{"compound": "Si2O3S", "space_group": "P21", "method": "r2SCAN+rVV10", "net spin moment [μ_B/atom]": 0.0}
{"compound": "SrMn3O4", "space_group": "P21", "method": "r2SCAN+U", "net spin moment [μ_B/atom]": 0.0}